Calculated properties

VMo3S8 (P-6m2, #187), j: 0.0, double counting: fixed, bands: r2scan, kelvin: 600 | r2SCAN+DMFT at 600 K with J = 0 eV and a fixed double counting, paramagnetic | E_g (DMFT, paramagnetic): 0.0 eV | effective mass enhancement from dynamical mean-field theory: 1.26 | DMFT Sommerfeld coefficient per mole of formula units: 9.6 mJ/(mol K²) | max. long-lived local moment m_z (DMFT, PM phase): 0.22 μ_B | largest unscreened (instantaneous) local moment along one axis within DMFT: 1.61 μ_B
Ti4Mn2InSn (P-4m2, #115), double counting: fixed, bands: pbesol, kelvin: 600 | PBEsol+DMFT at 600 K with a fixed double counting, paramagnetic | E_g (DMFT, paramagnetic): 0.0 eV | effective mass enhancement from dynamical mean-field theory: 1.93 | DMFT Sommerfeld coefficient per mole of formula units: 50.2 mJ/(mol K²) | long-time local moment from DMFT: 1.75 μ_B | equal-time local moment from DMFT: 2.74 μ_B